Simulation summary

Q: What does PET-MAD-S 1.6 (machine-learned potential) give for B2 cobalt monoaluminide [Pm-3m, cubic] (biaxially strained by +0.75% in the (111) plane)?
A: The energy relative to the unstrained cell is 1.575 meV/atom and the mean in-plane stress, positive in tension is 2.958 GPa.

Q: What does GGA-PBEsol give for ordered Sc₀.₅In₀.₅N [R3m, rhombohedral] (+1.6% equibiaxial strain in (0001), other strain components zero)?
A: The energy relative to the unstrained cell is 7.712 meV/atom and the mean in-plane stress, positive in tension is 5.129 GPa.

Task: estimate the AM05 result for ordered In₀.₅Al₀.₅P₀.₅As₀.₅ [P3m1, trigonal] (biaxially strained by +1.5% in the (0001) plane).
Answer: energy relative to the unstrained cell 4.817 meV/atom and mean in-plane stress, positive in tension 2.121 GPa

Task: estimate the EAM (force field) result for B2 MgAg [Pm-3m] (+1.5% biaxial strain in the (001) plane).
Answer: energy relative to the unstrained cell -0.158 meV/atom and mean in-plane stress, positive in tension -0.046 GPa

Task: estimate the AM05 result for tetragonal rutile tin(IV) oxide ([001] axis strained uniaxially by -1%).
Answer: energy relative to the unstrained cell 1.137 meV/atom and uniaxial stress, positive in tension -2.909 GPa

Q: What does PET-OMAD-S (machine-learned potential) give for cubic cadmium(II) telluride (biaxially strained by +3% in the (001) plane)?
A: The energy relative to the unstrained cell is 7.135 meV/atom and the mean in-plane stress, positive in tension is 1.050 GPa.

Q: What does r2SCAN+rVV10 give for Ge₅Si [P3m1, trigonal] (biaxially strained by +0.75% in the (11-20) plane)?
A: The energy relative to the unstrained cell is 1.397 meV/atom and the mean in-plane stress, positive in tension is 1.362 GPa.

Q: What does DFT-LDA give for TiSiC₂ [P-4m2, tetragonal] (-2.4% equibiaxial strain in (110), other strain components zero)?
A: The energy relative to the unstrained cell is 18.33 meV/atom and the mean in-plane stress, positive in tension is -11.33 GPa.

Q: What does GGA-PBEsol give for zinc-blende ZnS (+2% equibiaxial strain in (001), other strain components zero)?
A: The energy relative to the unstrained cell is 7.304 meV/atom and the mean in-plane stress, positive in tension is 3.163 GPa.

Q: What does PBEsol+D3(BJ) give for rock-salt NaBr [Fm-3m] (+3% biaxial strain in the (111) plane)?
A: The energy relative to the unstrained cell is 4.612 meV/atom and the mean in-plane stress, positive in tension is 1.036 GPa.

Q: What does GGA-PBEsol give for ceria (CeO2) [Fm-3m] (+1.5% biaxial strain in the (001) plane, other dimensions held)?
A: The energy relative to the unstrained cell is 7.569 meV/atom and the mean in-plane stress, positive in tension is 6.577 GPa.

Task: estimate the PBE+D3(BJ) result for antifluorite dilithium selenide (biaxially strained by -1% in the (111) plane).
Answer: energy relative to the unstrained cell 0.995 meV/atom and mean in-plane stress, positive in tension -0.961 GPa